DFT results

[rev-vdW-DF2] parallel-stacked bilayer InSe halfway between the AbbA BccB and AbbA CaaC stackings, sites lettered from the bottom, anions in capitals, in an applied vertical field D/ε0, positive upward, atoms held fixed (remark: not checked against measurements): energy relative to AbbA BccB stacking at -2 V/nm = 19.85 meV per unit cell, energy relative to AbbA BccB stacking at -1 V/nm = 19.85 meV per unit cell, energy relative to AbbA BccB stacking at -0.4 V/nm = 19.83 meV per unit cell, energy relative to AbbA BccB stacking at 0 V/nm = 19.81 meV per unit cell, energy relative to AbbA BccB stacking at 0.4 V/nm = 19.77 meV per unit cell, energy relative to AbbA BccB stacking at 1 V/nm = 19.71 meV per unit cell